Calculated properties

When self-trapped holes (a peroxide at charge +2) in amorphous In-Zn oxide (In:Zn = 1:1) (on atoms within a few Å of an O site at the top of the valence band, originally bonded to Zn at 1.95 Å, Zn at 1.97 Å, Zn at 2.00 Å, In at 2.23 Å) is calculated with HISS (remark: a learned potential made the glass; not checked against measurements, and a related check on crystals missed; one site in one model), the transition level below conduction band (+2/0) is 1.95 eV and the transition level above valence band (+2/0) is 0.86 eV.
We ran PBE0-D3(BJ) on r2SCAN+rVV10 geometries on the reaction Ti-O + H2O → Ti-OH + H-O of one molecule with one Ti-O bond in amorphous-phase SrTiO3 (one site selected for a low-lying product, d(Ti–O) = 1.96 Å, attacked Ti with 5 O neighbors, leaving O with 2 Ti and 1 Sr, ∠ at O = 103° and 121° from this bond) (remark: a learned potential made the glass) and found that its calculated gap of the cell at Γ (before the molecule comes) is 5.65 eV and its calculated gap of the cell at Γ (with the molecule beside it, before it reacts) is 5.60 eV.
We ran PBEsol on r2SCAN+rVV10 geometries on a Wulff-shaped particle of cubic P-43m HfO2 (bare, from bulk and surface energies alone) (remark: the same calculation in r2SCAN+rVV10 missed its lab check; rests on films that keep their phase only while their symmetry is held; rough under about 2 nm) and found that its equivalent sphere diameter below which it is more stable than the monoclinic (P21/c) phase (at that phase's density) is 1.1 nm.
We ran rev-vdW-DF2//r2SCAN+rVV10 on the reaction [I]* + Hf(NMe2)4 → NMe2* + [I]Hf(NMe2)3* (Hf(NMe2)4 = tetrakis(dimethylamido)hafnium) at a full inhibitor layer of iodoethane (bound by EtI → C2H4* + I* + ½ H2; 2.5 per nm²), less one molecule per cell, on bare Ru(0001) (1.57 nm² cell) (remark: not checked against measurements) and found that its transition-state energy (relative to the separated reactants) is -0.04 eV, its activation barrier (from the adsorbed state) is 0.64 eV, its reaction energy (from the separated reactants to the adsorbed products) is -0.40 eV and its reaction energy (from the separated reactants to the separated products) is 0.97 eV.
When the reaction H* + H* → H2(g) (recombinative desorption; both atoms leave one Ge atom) with both atoms from the first of two neighbouring top atoms that aren't dimerised (GeH-H and GeH-H) on H-covered Si(001)-2×1, with its top two layers of Ge (2.36 nm² simulation cell) is calculated with r2SCAN+rVV10, the zero-point correction to the activation barrier is -0.12 eV and the zero-point correction to the reaction energy (to the separated products) is -0.13 eV.
When La-doped tetragonal ZrO2 (P42/nmc, 6.25% cation substitution, 1.56% of O sites vacant for charge compensation) with dopants sequentially filling adjacent cation planes perpendicular to the b axis of the polar phase (Zr30La2O63 supercell, zero stress) is calculated with r2SCAN+rVV10, the effective coordination number of La is 7.5, the mean bond length of La is 2.420 Å, the effective coordination number of Zr is 6.7, the mean bond length of Zr is 2.154 Å, the effective coordination number of O is 3.4 and the mean bond length of O is 2.163 Å.
We ran one-shot HSE06 on r2SCAN+rVV10 orbitals and geometries on a free-standing (100) film of 8 cation layers cut from tetragonal (P42/nmc) ZrO2 (indexed on a 3.6 × 3.6 × 5.2 Å cell, with 1 HF taken up on each face per 37 Å² cell) (remark: this method missed its lab check; sensitive to the arrangement of H; the k-mesh can miss a band edge) and found that its ionisation energy (from the bulk band edge, mean of both faces) is 8.40 eV.
When SF6 on an a-Si3N4 slab with 4.3 NH2 and 4.3 NH per nm² (molecular adsorption, coverage 0.86 nm⁻²) is calculated with r2SCAN+rVV10 (remark: not checked against measurements; one small patch, and a learned potential made the glass; the surface is metastable, as it has a lower form), the adsorption energy (negative if bound) is -0.31 eV.
We ran r2SCAN on the fcc Cu(111) / Ti-terminated Mn5Si3-type Ti5Si3(10-10) junction (layers listed bottom to top, 20:3 commensurate supercell, up to 1.8% strain, close-packed directions misaligned by 3° between successive crystals) (remark: this method missed its lab check; an idealized interface) and found that its work of adhesion (between the lower Cu and the upper Ti5Si3) is 3.02 J/m².
We ran r2SCAN on cleavage on the (110) plane of TiN [Fm-3m] (cut between atomic planes 1.50 Å apart, with Ti and N outermost on both sides) (remark: r2SCAN probably overstates the clean faces' magnetism) and found that its rigid separation energy (at a rigid opening of 1.05 Å) is 3.983 J/m², its rigid separation energy (at a rigid opening of 1.4 Å) is 4.985 J/m², its rigid separation energy (at a rigid opening of 1.9 Å) is 5.777 J/m², its rigid separation energy (at a rigid opening of 2.6 Å) is 6.262 J/m², its rigid separation energy (at a rigid opening of 3.6 Å) is 6.516 J/m² and its rigid separation energy (rigidly separated, far apart) is 6.623 J/m².
When Bi2Pd2Sr [#11] (r2SCAN-relaxed structure, b < a < c) is calculated with LAK + Boltzmann transport with a constant mean free path (remark: the same calculation in r2SCAN missed its lab check; without dispersion, so weakly bound layers or chains may lie too far apart; so anisotropic that a polycrystal's value can lie far from the mean), the apparent carrier density from the size of the mean Hall coefficient at 295 K is 3.60 ×10²² cm⁻³ and the Hall mobility at 295 K per nm of mean free path is 0.885 cm²/(V s).
When amorphous Si3N4 with one added Tl atom (q = +1, EF = Eg/2 above the VBM, average of the lowest-energy sites of all cells) is calculated with DD-PBE0 on r2SCAN geometries (remark: not checked against measurements; a learned potential made the glass; the guest binds to a flaw of the glass in some cells; the glass settled further in some cells), the solution energy (against a free Tl atom) is -0.38 eV.
When the homogeneous gas reaction in which Zn(CH3)2 and SiH2Cl2 swap ligands to yield Zn(CH3)Cl and SiH2ClCH3 is calculated with ωB97M-V//ωB97X-D3(BJ) (remark: not checked against measurements), the reaction enthalpy at 298 K is -69.8 kJ/mol, the Gibbs energy of reaction at 100 °C and 1 bar is -69.1 kJ/mol, the Gibbs energy of reaction at 200 °C and 1 bar is -69.2 kJ/mol, the Gibbs energy of reaction at 300 °C and 1 bar is -69.3 kJ/mol and the Gibbs energy of reaction at 400 °C and 1 bar is -69.4 kJ/mol.
We ran r2SCAN on dangling bond on a silicon atom with two Si and one O nearest neighbors, in the vicinity of the interface of the Si(001)/SiO2/HfO2 stack (0.6 Å into the Si from interface 1, the upper (001) face of Si against SiO2, total charge 0, reaction: Si-H + H2O → Si-OH + H2) (remark: one path at one site in one model; the products have a lower arrangement; not checked against measurements) and found that its reverse barrier is 1.44 eV and its reaction energy (final less initial state) is 1.83 eV.
We ran r2SCAN+rVV10 on a free-standing (10-10) film of 6 cation layers cut from wurtzite (P63mc) GaN (2×1 cell, with 1 H2O taken up on each face per 33 Å² cell) (remark: not checked against measurements) and found that its effective coordination number in cation layer 1 (counted from the surface, mean of both faces) is 3.9, its effective coordination number in cation layer 2 (counted from the surface, mean of both faces) is 4.0 and its effective coordination number in cation layer 3 (counted from the surface, mean of both faces) is 4.0.
We ran HSE06 on r2SCAN+rVV10 geometries on a substrate-free Hf0.5Zr0.5O2 film 4 cation layers thick, cut parallel to the (001) plane of the tetragonal P42/nmc crystal (3.6 x 3.6 x 5.2 Å reference cell for hkl, interleaved Hf and Zr planes, top and bottom surfaces each with 2 H2O adsorbed per 26 Å² cell) (remark: not checked against measurements; it may have no barrier to the lower form; only metastable) and found that its energy relative to the bulk monoclinic (P21/c) phase and free H2O at 0 K is 171.8 meV per cation.
When the gas-phase dissociative electron attachment e⁻ + HtBu-amd → CH3C(NH)NC(CH3)3⁻ + tBu (parent molecule: N,N'-di-tert-butylacetamidine) is calculated with ωB97M-V//ωB97X-D3(BJ) (remark: not checked against measurements), the thermochemical threshold energy at 0 K is 1.23 eV.
When the Si–Cl cleavage step in the wet etching of SiO2 containing residual Cl by aqueous HF2⁻ (cluster model Si(OSiH3)3-Cl) (explicit solvation by 3 further H2O, 1 mol dm⁻³ etchant, direct mechanism involving no adduct, as an alternative to the lowest route found) is calculated with PBE0-D3(BJ)/SMD//B3LYP-D4 (remark: this method missed its lab check), the Gibbs energy barrier at 25 °C (largest rise from the reactants or any minimum reached first) is 58.9 kJ/mol.
When Hf6CoBi2 [P-62m] (r2SCAN structure) is calculated with HSE06 + Boltzmann transport with a constant relaxation time (remark: the same calculation in r2SCAN missed its lab check on Hall coefficients for a constant mean free path; so anisotropic that a polycrystal's value can lie far from the mean), the ordinary weak-field Hall coefficient at 295 K (negative if electron-like) (field along a) is -2.21 ×10⁻¹⁰ m³/C, the ordinary weak-field Hall coefficient at 295 K (negative if electron-like) (field along c) is 44.4 ×10⁻¹⁰ m³/C and the ordinary weak-field Hall coefficient at 295 K (negative if electron-like) (averaged over directions) is 13.3 ×10⁻¹⁰ m³/C.
We ran r2SCAN+rVV10 on ZrO2 (polar orthorhombic, Pca2_1) co-doped with La on 12.5% and Ge on 6.25% of cation sites, with charge-compensating vacancies on 3.12% of the O sublattice (no applied stress, one SQS realization with cell contents Zr26La4Ge2O62) (remark: the polar phase is strongly distorted; a more distorted form of the stress-free polar phase is lower) and found that its mean Born effective charge of La is 4.29 e, its mean Born effective charge of Zr is 5.32 e, its mean Born effective charge of Ge is 3.86 e and its mean Born effective charge of O is -2.63 e.
We ran r2SCAN on substitutional V on the Ag site at the maximum of the generalized stacking fault energy (GSFE) curve for 1/6[11-2] slip on the (111) plane in Ag [#225] (remark: not checked against measurements) and found that its segregation energy (on the site nearest the fault plane, negative if bound) is 0.032 eV, its segregation energy (on the lowest site near the fault, negative if bound) is 0.001 eV and its change in the fault energy per 1% of sites (estimated for a dilute random solution) is 1.6 mJ/m².
We ran r2SCAN + a Boltzmann size-effect model on D022 Al3Nb [I4/mmm] ((001) top surface, current along [100], single crystal with fully diffuse surfaces, D022 structure) (remark: not checked against measurements; its bulk resistivity comes from a calculation that missed its lab check) and found that its square-wire resistivity at 295 K (5 nm wide) is 175 μΩ cm, its square-wire resistivity at 295 K (10 nm wide) is 103 μΩ cm and its square-wire resistivity at 295 K (20 nm wide) is 65.5 μΩ cm.
We ran RPBE//r2SCAN+rVV10 on the reaction F(g) → F(surface) on molybdenum (100) surface, bare before adsorption, with 7.6 × 10¹⁴ F atoms/cm² adsorbed (in-plane supercell area: 0.79 nm2) (remark: r2SCAN+rVV10 missed its lab check; r2SCAN+rVV10's magnetism here may be an artefact) and found that its mean reaction energy (from zero up to this coverage) is -4.99 eV.
We ran optB88-vdW//rev-vdW-DF2 on the reaction CH3NCH2* + O* → CH3NCH* + OH* on W(110) (remark: not checked against measurements) and found that its reaction energy (each species adsorbed separately) is 0.63 eV.